First-principles data

According to DD-PBE0 on HSE06 geometries, the B–S complex (B_Si–S_Si) in silicon (charge 0, spin 1/2, about C3v symmetry, nucleus: Si with 1 B at 2.02 Å and 3 Si at 2.36 to 2.38 Å, 2.02 Å from the atom with the most spin, mean of 3 alike) (remark: probably depends on the cell's size) has a net unpaired spin inside the atomic Voronoi polyhedron of 0.012 electrons.
According to r2SCAN on HSE06 geometries, the O–H complex (O_C–H_i) in 4H-silicon carbide in P63mc, no. 186 (4H polytype, charge 0, spin 1/2, on the quasi-cubic site of C, about C1 symmetry, nucleus: Si with 4 C at 1.88 to 1.89 Å, 3.05 Å from the atom with the most spin) (remark: this charge is never the stable one) has a net unpaired spin inside the atomic Voronoi polyhedron of 0.011 electrons.